Calculated properties

formula; symmetry; system; functional; calculated smallest direct gap [eV]
ordered Ga₀.₄Al₀.₆P; C2, monoclinic; (100) facet, 17.3 Å film; HSE06; 1.687